Calculated properties

[an optimally tuned hybrid (PBE-based)] bismuth indium sulfide (BiInS3) in Cmc21: tuned short-range exact-exchange mixing parameter = 20.9 %, WF spread Ω for the orbital used to tune the hybrid = 3.79 Å²
[r²SCAN] ordered HoGe0.25Si0.75 in Pmm2: average volume per atom = 21.4 Å³/atom
[r²SCAN+rVV10] lithium tin telluride (LiSn4Te5) in C2/m: magnetization M = 0.00 μB per atom
[r²SCAN+rVV10] monoclinic Ga2S3 in Cc: formation enthalpy = -0.82 eV atom⁻¹; vs experimental value: formation enthalpy -122.8 kcal/mol, or -1.065 eV/atom (298 K)
[r²SCAN+rVV10] Sc6In2O in Fm-3m: shear elastic modulus = 44 GPa, Young's modulus (Y) = 113 GPa
[HSE] silver indium gallium oxide (Ag2InGaO4) in P-3m1: calculated band gap E_g = 1.75 eV
[r²SCAN+rVV10] strontium zirconium oxide (SrZrO3) in Cmcm: formation enthalpy = -3.65 eV atom⁻¹; vs experimental value: SrZrO3 (Pnma): formation enthalpy -1767.3 kJ/mol (298 K)
[r²SCAN+rVV10] bismuth zirconium oxide (BiZr2O2) in I4/mmm, (103) face: surface energy γ = 1.17 J/m²
[r²SCAN] scandium hafnium antimonide (ScHfSb) in I4/mmm, (001) face, slab: large: ΔE_H* (r2SCAN) = -0.14 eV
[r²SCAN] Ta-Nb-W compound TaNbW in Fmm2, Au in dilute solid solution: dissolution energy of gold = 0.13 eV, enthalpy of solution of Au at saturation = 0.98 eV, misfit volume of Au = -1.0 Å^3
[r²SCAN] ThSi in Pnma, (001) surface: work function = 3.10 eV
[r²SCAN] silver tin telluride (Ag3SnTe3) in R-3 (remark: another defect is cheaper): formation energy of the most stable exchange antisite pair = 0.55 eV